First-principles data

## intermetallic LuPb3 (space group Pm-3m), r2SCAN structure
r2SCAN + spin-orbit coupling + Boltzmann transport with a constant mean free path results
remark: not checked against measurements
transverse orbital magnetoresistance Δρ/ρ at Bλ = 100 T nm (averaged over three axes): 1.7 %
transverse orbital magnetoresistance Δρ/ρ at Bλ = 1000 T nm (averaged over three axes): 32 %
ordinary (orbital) longitudinal magnetoresistance averaged over three axes at a field–mean-free-path product of 100 T nm: 1.3 %
ordinary (orbital) longitudinal magnetoresistance averaged over three axes at a field–mean-free-path product of 1000 T nm: 21 %

## gaseous NiCp, name: (cyclopentadienyl)nickel
ωB97M-V//ωB97X-D3(BJ) results
remark: a ground state's spin is unsure
Ni 4s contribution to the orbital occupied by the extra electron at the optimized anion geometry: 74 %
excess-electron orbital weight outside the occupied free-atom shells (relaxed anion): 23 %
√⟨r²⟩ of the excess-electron orbital at the anion's equilibrium structure: 2.4 angstrom

## clean (110) surface of tungsten, reaction Mo(CO)6 → Mo(CO)5* + CO* at a full inhibitor layer of 2,2,6,6-tetramethyl-3,5-heptanedione (enol) (bound by Hthd → C11H19O2* + ½ H2; 1.3 per nm²), 1.48 nm² cell, gas at 10 Pa
transition-state theory on rev-vdW-DF2//r2SCAN+rVV10 results
remark: not checked against measurements; from a constrained structure, not a true saddle; its electronic state is in doubt; the rate leaves out the wait in a deeper state, so may be far too fast; the top may be a constrained point on the way into the layer; with estimated vibrations
log10 of the site-normalised net rate (s⁻¹) at 150 °C, parallel reactions not considered: -13.2
log10 of the site-normalised net rate (s⁻¹) at 250 °C, parallel reactions not considered: -11.1
log10 of the site-normalised net rate (s⁻¹) at 350 °C, parallel reactions not considered: -9.6

## C + Sn system (two neutral atoms in free space), lowest electronic state found, relative to the separate atoms
scalar-relativistic Hartree-Fock results
remark: not checked against measurements
two-body interaction energy at 1 Å separation: 52.77 eV
two-body interaction energy at 1.1 Å separation: 34.41 eV
two-body interaction energy at 1.2 Å separation: 22.38 eV
two-body interaction energy at 1.3 Å separation: 14.37 eV
two-body interaction energy at 1.4 Å separation: 8.880 eV
two-body interaction energy at 1.5 Å separation: 4.885 eV

## the aqueous oxidation of the Si-H bond of Si(GeH3)F2-H (a cluster model of SiGe) by H2O2, 3 further explicit waters, etchant at 1 mol/L, multistep oxidation
ωB97M-V/SMD//B3LYP-D4 results
remark: this method missed its lab check
electronic energy ΔE of the prereaction complex referenced to the free reactants: -27.0 kJ mol⁻¹
ΔEel(separated reactants → TS1, Si–O formation + H transfer): -11.1 kJ mol⁻¹
electronic energy of the adduct intermediate relative to the separated reactants: -22.0 kJ mol⁻¹
relative electronic energy of the product complex (separated reactants set to zero): -495.3 kJ mol⁻¹

## gaseous SeMe(vinyl), name: methyl(vinyl)selenium
ωB97X-D3(BJ) results
shortest center-to-ligand Se-C distance: 1.886 angstrom
maximum Se–C distance (central atom to ligand): 1.932 angstrom
angle subtended at Se by two C atoms: 99 °

## amorphous indium gallium oxide with an atomic In:Ga ratio of 3:1, In atom (with a share of the trapped electrons; neighbours O at 2.07, 2.09, 2.09 and 2.31 Å; nearest metal Ga at 2.79 Å; 1.86 Å from the defect) at an O vacancy (charge 0; the missing O was bonded to 3 In and 1 Ga; nearest metals Ga at 1.6 Å, In at 1.9 Å, In at 2.4 Å, In at 2.5 Å and In at 3.7 Å)
LAK on r2SCAN geometries results
remark: such values missed their lab check, which had only other elements; a learned potential made the glass
¹¹⁵In NQCC (C_Q): 181 MHz
EFG asymmetry parameter η: 0.26

## K single atom on defective free-standing 1H-WS2 monolayer with a seven-atom vacancy (1 W + its 6 S neighbours)
HSE06+rVV10 on r2SCAN+rVV10 geometries results
remark: not checked against measurements; the empty opening is metastable; leaving the opening costs more
energy barrier for passing through the monolayer from the landing site: 1.34 eV

## reaction [Sn(OH)4(H2O)2] + H3PO4 ⇌ [Sn(H2PO4)(OH)3(H2O)2] + H2O in aqueous solution, ligand, in any protonation state: phosphate
ωB97M-V/SMD//B3LYP-D4 with no outer waters results
remark: not checked against measurements, and ωB97M-V/SMD's mean absolute error on binding constants is 8.1 log units
log_10 K (25 °C): 7.0
standard Gibbs free energy of reaction at 25 °C: -40.2 kJ mol⁻¹

## amorphous oxide with a metal composition of In:Ga:Zn = 5:1:6, In atom (bonded to 5 O; to 6 O without the defect; 2.38 Å from the defect) at an O vacancy (charge +2; the missing O was bonded to 2 In and 1 Zn; nearest metals Zn at 2.1 Å, In at 2.4 Å, In at 2.4 Å, Zn at 3.0 Å and In at 3.3 Å)
r²SCAN results
remark: not checked against measurements; a learned potential made the glass; includes a lasting rearrangement of the glass; without the cell's charged background, about 0.2 eV higher per unit of positive charge; with the core hole its sign may differ
In 1s binding energy shift without final-state effects, relative to the In average in the defect-free film: 0.52 eV
initial-state In 1s core-level binding energy shift relative to the same atom in the defect-free structure: 0.28 eV

## solid Cu(C7H10F6NO)2 (C7H10F6NO has SMILES CNC(C)CC([O-])(C(F)(F)F)C(F)(F)F), molecular crystal, space group P2/c, 2 formula units per primitive cell
r2SCAN+rVV10//rev-vdW-DF2 results
remark: the same calculation in rev-vdW-DF2 missed its lab check on differences between like compounds
magnitude of the static lattice energy (vibrations neglected): 138.7 kJ mol⁻¹
molar enthalpy of sublimation at T = 298 K: 132.9 kJ mol⁻¹

## AlN(0001), with three F for every four top Al atoms, reaction AlCl* + F* + SiCl4(g) → AlCl2* + SiFCl3(g) at a top Al atom (originally bonded to 3 N and 3 F), 1.33 nm² cell
HSE06-D3(BJ)//r2SCAN+rVV10 results
remark: not checked against measurements; the polar slab has an unscreened field
reaction energy of the ligand's uptake: -0.73 eV

## gaseous NiO, name: nickel monoxide
B2GP-PLYP-D3(BJ)//ωB97X-D3(BJ) results
remark: the singlet is spin-contaminated, so the true gap is probably about twice this; spin-contaminated
electronic energy of the singlet state with respect to the triplet state: 0.80 eV

## H/Si(100)-(2×1) (1 ML, one H per dimer atom), F atom (bonded to Ta; F-Ta 1.87 Å; one of 4 alike) of intact adsorbed TaF5, coverage 0.85 per nm²
PBEsol ΔSCF on r2SCAN+rVV10 geometries results
remark: not checked against measurements; less sure, as electrons probably drifted into a level that the hole pulls down
F 1s binding energy shift vs. Ta-bonded F in gaseous TaF5 (F–Ta bond length 1.88 Å): -2.01 eV

## gaseous IrOF4, name: tetrafluorooxoiridium
ωB97X-D3(BJ) results
zero-point vibrational energy: 0.342 eV
lowest normal-mode frequency (harmonic): 150 cm⁻¹
maximum harmonic vibrational wavenumber: 1106 cm⁻¹

## NiSi2 (space group Fm-3m), (311) surface, outer planes as cut: Ni/Si/Si/Ni at depths of 0.0/0.4/1.2/1.6 Å
rev-vdW-DF2 results
remark: not checked against measurements
E_vac − EF: 4.61 eV
lab value: NiSi2 (Fm-3m): work function 5.03 eV

## amorphous InGaZnO4, O atom (bonded to 2 In, 1 Ga and 1 Zn; 3.41 Å from the defect) at interstitial H (charge +1; as a hydroxyl; nearest metals Zn at 2.4 Å, Ga at 2.5 Å, In at 2.8 Å, In at 2.9 Å and Zn at 2.9 Å)
LAK on r2SCAN geometries results
remark: such values missed their lab check; a learned potential made the glass; includes a lasting rearrangement of the glass
NQCC C_Q for ¹⁷O: 1.87 MHz

## loss of one H atom from adsorbed SiHF2 to the surface, forming SiF2* and H*, on Si-terminated CoSi2(111)
rev-vdW-DF2 results
remark: this method missed its lab check
activation energy (Ea) relative to the adsorbed reactant state: 0.33 eV

## Mn solutes at the symmetric Σ7 (21-30)[0001] tilt boundary in hcp Ru, substituting for Ru, 3.28 solute atoms per nm²
LDA + Landauer transport results
remark: the same calculation in r2SCAN missed its lab check on pure metals' clean boundaries; what a magnetic solute adds depends strongly on the functional; may not be converged
specific resistance of the spin-up channel: 1.43 fΩ m²
RA of the spin-down channel alone: 1.43 fΩ m²

## (101) wall between head-to-tail 90° domains in the polar o-phase (Pca21) of ZrO2, a twin that exchanges a and c, by the operation (c,b,a)
r2SCAN+rVV10 results
Zr mean bond length (domain interior): 2.160 angstrom
average length of the bonds formed by Zr at the domain boundary: 2.170 angstrom
mean Zr bond length at the transition state for domain-wall motion: 2.191 angstrom

## clean β2(2×4) reconstruction of GaAs(001), reaction H2S(g) → SH* + H* (dissociative adsorption; SH goes to the Ga atom and H to the As atom) at a threefold atom at the trench's edge and the dimer atom that it bears (bare Ga and bare As), 2.55 nm² cell
transition-state theory on HSE06-D3(BJ)//r2SCAN+rVV10 results
remark: r2SCAN+rVV10 missed its lab check on barriers
log₁₀ of the rate of crossing the barrier from the gas, per free site, in s⁻¹, at p = 1 Torr and T = 400 °C: 2.9
log₁₀ of the rate of crossing the barrier from the gas, per free site, in s⁻¹, at p = 1 Torr and T = 550 °C: 2.9
log₁₀ of the rate of crossing the barrier from the gas, per free site, in s⁻¹, at p = 1 Torr and T = 700 °C: 2.9
log10 of the rate constant in s⁻¹ from the adsorbed state at 400 °C: 7.2
log10 of the rate constant in s⁻¹ from the adsorbed state at 550 °C: 8.2
log10 of the rate constant in s⁻¹ from the adsorbed state at 700 °C: 9.0

## stack of amorphous HfO2 on monolayer WS2, interface 2
r2SCAN+rVV10 results
remark: one small model of the interface; the same calculation in HSE06 missed its lab check
valence band offset (VBM of monolayer WS2 less that of amorphous HfO2): 0.87 eV
conduction band offset (CBM of amorphous HfO2 less that of monolayer WS2): 1.84 eV

## amorphous indium gallium oxide with an atomic In:Ga ratio of 1:1, Ga atom (bonded to 4 O; 3.23 Å from the defect) at an O vacancy holding one H (charge -1; as H on metal; the missing O was bonded to 2 In and 1 Ga; nearest metals In at 1.8 Å, In at 2.1 Å, Ga at 2.1 Å, In at 3.7 Å and Ga at 3.7 Å)
r²SCAN results
remark: such values missed their lab check; a learned potential made the glass; metals trap two of the electrons, and in HSE06 such forms are almost never as stable as charge +1
nuclear quadrupole coupling constant C_Q of ⁷¹Ga: -18.7 MHz
EFG asymmetry parameter η: 0.74

## β-Si3N4 (space group P63/m), P on Si's site next to a vacancy of N, in its lowest form at each charge
DD-r2SCAN results
remark: not checked against measurements
relaxation volume ΔV_rel of the -3 charge state, Fermi energy at the valence band edge: 9.0 Å3
relaxation volume of the defect with charge -3, electron chemical potential at the CBM: 2.2 Å3

## Nb + Pd system (two neutral atoms in free space), lowest electronic state found, head-on collision, by centre-of-mass energy
scalar-relativistic CCSD(T) results
remark: not checked against measurements; less sure, as one determinant describes the pair poorly
distance of closest approach r0 at E = 100 eV: 1.132 angstrom
distance of closest approach r0 at E = 1000 eV: 0.685 angstrom

## gas-phase dissociative electron attachment e⁻ + AsCl2(NHtBu) → AsCl2 + NHtBu⁻
ωB97M-V//ωB97X-D3(BJ) results
remark: not checked against measurements
thermochemical threshold at 0 K: 2.08 eV

## N-vacancy defect near the interface between SiO2 and GaN(1-100), 4.4 Å into the GaN from interface 2, at a site bonded to 4 Ga
HISS results
remark: one site in one model; shallow levels aren't counted
stable charge state q at EF = EV (GaN): 3 e
stable defect charge state at EF = EC of GaN: -1 e

## the gas-phase reaction TiCl4 + C6H5OH → Ti(OC6H5)Cl3 + HCl, second reactant: a molecular model of a phenolic hydroxyl; surface modeled: an oxidised carbon mask, or a resist
PBE0-D3(BJ)//ωB97X-D3(BJ) results
remark: not checked against measurements
298 K reaction enthalpy: -8.8 kJ mol⁻¹

## fluorinated α-Al2O3 (0001) surface with an F coverage of 15.3 nm⁻², reaction AlBr2* + F* → Al vacancy + AlFBr2(g) at a top Al atom (originally bonded to 3 O and 3 F), 1.37 nm² cell
rev-vdW-DF2//r2SCAN+rVV10 results
remark: not checked against measurements; a state may be metastable
etch product desorption energy: 1.36 eV

## CH3CHCH2 adsorbed on δ-Ni2Si(100) (b < a < c setting) with Ni termination
detailed balance with unit sticking on r2SCAN+rVV10//rev-vdW-DF2 results
remark: the same calculation in rev-vdW-DF2 missed its lab check on binding energies
common logarithm of the desorption rate coefficient k_des in s⁻¹ at 200 °C: 1.2
common logarithm of the desorption rate coefficient k_des in s⁻¹ at 300 °C: 3.9
common logarithm of the desorption rate coefficient k_des in s⁻¹ at 400 °C: 5.8

## O vacancy with added H near the amorphous Al2O3/amorphous In3GaZn2O8 interface, 0.6 Å into the amorphous In3GaZn2O8 from interface 2
r²SCAN results
remark: one site in one model; the passivant doesn't stay bonded at the defect; this method missed its lab check
O–H separation at charge state +3: 0.995 angstrom
harmonic O–H stretching wavenumber in charge state +3: 3166 cm⁻¹
anharmonic oxygen-hydrogen stretching wavenumber, charge +3: 2790 cm⁻¹
harmonic O–deuterium stretch wavenumber, q = +3: 2305 cm⁻¹
anharmonically corrected O-D stretch wavenumber for charge state +3: 2112 cm⁻¹

## SiOₓ (amorphous, x = 1.75, cell formula Si40O70), reaction Si-O + NH3 → Si-NH2 + H-O of one molecule with one Si-O bond, at one 1.63 Å bond picked for a low product, with the attacked Si bonded to 4 O, and the leaving O to 2 Si at an angle of 139° to the bond
r2SCAN+rVV10 results
remark: not checked against measurements; the glass is a bond-switching model
energy of the molecular precursor state relative to the gas-phase molecule plus the empty glass: -0.42 eV